Simulation summary

formula & symmetry & method & remark & energy relative to the composition-weighted average of ScAl and NiAl in their Pm$\bar{3}$m forms [meV atom⁻¹] \\
\hline
Sc$_2$NiAl$_3$ & P$\bar{3}$m1, #164 & DFT (PBE) & doubtful: it includes the strain energy of another functional's geometry & 138.4 \\